First-principles data

LiGaBr4 (Cmmm), on the lattice of LiAlBr4 | PBE+D3(BJ) | hole eff. mass (directional harmonic avg.) 1.052 m₀
orthorhombic Al₄B₄N₇P (Pmm2) | r²SCAN+D3(BJ) | theoretical density 2.392 g/cm^3 | avg. NN distance rNN 1.600 angstrom | cell length a 2.870 angstrom | unit-cell parameter b 13.25 angstrom | c-axis lattice parameter 5.115 angstrom | average of the 3 shortest interatomic distances from the P site 1.840 angstrom
TaNbC (P3m1) | GGA-PBEsol | formation energy per atom -0.61 eV/atom
rhombohedral LaSb₂FeO₆ (R3) | revPBE | magnetic moment per atom 0.50 μB/atom